{"compound": "Bi2(SO4)(TeO3)2 (310) surface", "space_group": "C2/c, No. 15", "system": "Bi-terminated, with BiO beneath, from the bulk band edges", "method": "HSE06", "ionisation energy [eV]": 6.98}
{"compound": "BiInTeS2", "space_group": "P2_1/m, No. 11", "system": "lead dopant on a bismuth site, in the growth limit that most favours this defect", "method": "r²SCAN+rVV10 with HSE06 band edges", "formation energy for EF in the middle of the band gap [eV]": 0.22}